According to PBEsol, Nb at the bcc Mo Σ3(110) twist grain boundary (area per solute atom of 0.84 nm²) (remark: the same calculation in r2SCAN missed its lab check) has a segregation energy from a substitutional site in bulk Mo (negative if bound) (most stable site) of 0.05 eV.